First-principles data

| crystal | symmetry | method | remark | result |
|---|---|---|---|---|
| rubidium potassium neptunium bromide RbKNpBr6 | P-31c | r2SCAN+rVV10 | - | magnetic moment per atom 0.33 μ_B/atom |
| magnesium iridium phosphide MgIrP | P2_1/c | r2SCAN meta-GGA | - | Vzz(Mg) 0.96 ×10²¹ V/m²; quadrupole asymmetry parameter for magnesium 0.90; unsigned quadrupole coupling constant (QCC) of Mg 4.61 MHz; max. NQR freq. (Mg) 1.24 MHz; Vzz(P) -4.07 ×10²¹ V/m²; quadrupole asymmetry parameter for phosphorus 0.74 |
| Pd9Cu2Ag intermetallic | P4/mmm | r2SCAN meta-GGA | metallic, and in good metals electrons carry most of the heat | K/G 3.42; longitudinal wave speed cL 4.58 km/s; shear wave velocity 2.10 km/s; mean sound velocity vm 2.37 km/s; θD 289 K; minimum phonon thermal conductivity 0.82 W m-1 K-1 |
| Mg4RhAg2 | R-3m | r2SCAN meta-GGA | - | ε′(633 nm) -12; imaginary part of the relative permittivity at 633 nm 18 |
| Ta4Nb3Re | P4/mmm | r2SCAN meta-GGA | - | unscreened free-carrier plasma energy ħω_p 7.02 eV; smallest principal value of unscreened ħω_p 5.16 eV; lowest plasmon energy ħω_pl 22.58 eV; quasi-static Q_LSPR (−ε1/ε2) at 633 nm 0.08; solar-weighted absorptance of an optically thick sample 35 %; T_lum (film thickness 10 nm) 24 % |
| Sc2Zn intermetallic | Cmcm | r2SCAN meta-GGA | - | density of states at the Fermi level 1.03 per eV per atom |
| V2Rh5Ga | Pbam | r2SCAN meta-GGA | - | number of electrons in occupied 4p states per Ga atom 2.4; centroid of the occupied Ga 4p PDOS (EF = 0) -3.92 eV |
| europium iridium boride EuIr2B2 | Fddd | r2SCAN meta-GGA | - | reflection dip wavelength λ_dip 590 nm; reflectance at the dip minimum 38 % |